formula	theory	remark	result
crystalline Mo3TaN4/Al2O3 gate stack, with 7 O/nm² at the interface	r²SCAN with HSE06 band edges	a learned potential made the glass; doubtful	hole Schottky barrier 2.54 eV
interface between Si0.8Ge0.2O2 and 4H-SiC	r²SCAN with hybrid band edges	a learned potential made the glass	VBO (4H-SiC relative to Si0.8Ge0.2O2) 3.463 eV
crystalline HfTaC2/ZrO2 gate stack, with 4.5 O/nm² at the interface	r²SCAN with HSE06 band edges	a learned potential made the glass; doubtful	hole Schottky barrier 4.334 eV
crystalline HfZr/HfO2 gate stack, with 4.5 O/nm² at the interface	r²SCAN with HSE06 band edges	a learned potential made the glass; doubtful	hole Schottky barrier 4.418 eV
Os3Al/SiO2 gate stack	r²SCAN with HSE06 band edges	a learned potential made the glass; doubtful	hole Schottky barrier 4.996 eV
crystalline TaZrN2/HfSiO4 gate stack, with 4.5 O/nm² at the interface	r²SCAN with HSE06 band edges	a learned potential made the glass; doubtful	hole Schottky barrier 3.956 eV
monolayer BiOBr on PdTe2	r²SCAN+rVV10 with HSE06 band edges	this method failed a lab check: a barrier's change between two contacts, against spectra	hole Schottky barrier 3.179 eV
largely disordered AlSr/Al2O3 gate stack, with 7 O/nm² at the interface	r²SCAN with HSE06 band edges	a learned potential made the glass; doubtful	hole Schottky barrier 5.251 eV
crystalline MoVN2 on amorphous HfO2 with 4.5 O/nm² between them	r²SCAN with HSE06 band edges	a learned potential made the glass; doubtful	hole Schottky barrier 2.865 eV
Zr3Co on amorphous Al2O3	r²SCAN with HSE06 band edges	a learned potential made the glass; doubtful	hole Schottky barrier 4.714 eV
largely disordered NiTl/HfO2 gate stack	r²SCAN with HSE06 band edges	a learned potential made the glass; doubtful	hole Schottky barrier 3.787 eV
crystalline Ti3Zr on amorphous HfO2 with 7 O/nm² between them	r²SCAN with HSE06 band edges	a learned potential made the glass; doubtful	hole Schottky barrier 4.479 eV
Ta3Ag/ZrO2 gate stack	r²SCAN with HSE06 band edges	a learned potential made the glass; doubtful	hole Schottky barrier 4.004 eV
interface between Al0.8Nb0.2O1.7 and GaN	r²SCAN with hybrid band edges	a learned potential made the glass	VBO (GaN relative to Al0.8Nb0.2O1.7) 1.411 eV
amorphous Y0.7Mg0.3O1.35 on GaN	r²SCAN with hybrid band edges	a learned potential made the glass	VBO (GaN relative to Y0.7Mg0.3O1.35) 1.123 eV
crystalline Ta3NbN4/Al2O3 gate stack, with 7 O/nm² at the interface	r²SCAN with HSE06 band edges	a learned potential made the glass; doubtful	hole Schottky barrier 2.604 eV
largely disordered HfPt/HfO2 gate stack, with 2 O/nm² at the interface	r²SCAN with HSE06 band edges	a learned potential made the glass; doubtful	hole Schottky barrier 4.391 eV
crystalline Nb3Mo/HfSiO4 gate stack, with 7 O/nm² at the interface	r²SCAN with HSE06 band edges	a learned potential made the glass; doubtful	hole Schottky barrier 4.231 eV
interface between Y0.7Zr0.3O1.65 and 4H-SiC	r²SCAN with hybrid band edges	a learned potential made the glass	VBO (4H-SiC relative to Y0.7Zr0.3O1.65) 2.517 eV
crystalline Pd3Zr on amorphous HfSiO4 with 4.5 O/nm² between them	r²SCAN with HSE06 band edges	a learned potential made the glass; doubtful	hole Schottky barrier 3.994 eV
interface between Sr0.6Si0.4O1.02N0.25 and GaN	r²SCAN with hybrid band edges	a learned potential made the glass	VBO (GaN relative to Sr0.6Si0.4O1.02N0.25) -0.121 eV
crystalline Pt3Ti/HfSiO4 gate stack, with 7 O/nm² at the interface	r²SCAN with HSE06 band edges	a learned potential made the glass; doubtful	hole Schottky barrier 2.673 eV
IrRu/HfSiO4 gate stack	r²SCAN with HSE06 band edges	a learned potential made the glass; doubtful	hole Schottky barrier 4.015 eV
crystalline NbYN2/Al2O3 gate stack, with 7 O/nm² at the interface	r²SCAN with HSE06 band edges	a learned potential made the glass; doubtful	hole Schottky barrier 3.197 eV
largely disordered Pt3Lu/Al2O3 gate stack, with 2 O/nm² at the interface	r²SCAN with HSE06 band edges	a learned potential made the glass; doubtful	hole Schottky barrier 3.637 eV
Au3W/SiO2 gate stack	r²SCAN with HSE06 band edges	a learned potential made the glass; doubtful	hole Schottky barrier 4.451 eV
interface between La0.6Ga0.4O1.5 and 4H-SiC	r²SCAN with hybrid band edges	a learned potential made the glass	VBO (4H-SiC relative to La0.6Ga0.4O1.5) 1.928 eV
Ru3In/Al2O3 gate stack	r²SCAN with HSE06 band edges	a learned potential made the glass; doubtful	hole Schottky barrier 4.159 eV
interface between Sr0.9Tb0.1O1.05 and GaN	r²SCAN with hybrid band edges	a learned potential made the glass; 4f levels left out	VBO (GaN relative to Sr0.9Tb0.1O1.05) -0.123 eV
Fe3Y/Al2O3 gate stack	r²SCAN with HSE06 band edges	a learned potential made the glass; doubtful	hole Schottky barrier 4.823 eV
interface between Ga0.6Ca0.4O1.11N0.12 and GaN	r²SCAN with hybrid band edges	a learned potential made the glass	VBO (GaN relative to Ga0.6Ca0.4O1.11N0.12) 0.731 eV
Hf3Ni/HfO2 gate stack	r²SCAN with HSE06 band edges	a learned potential made the glass; doubtful	hole Schottky barrier 4.386 eV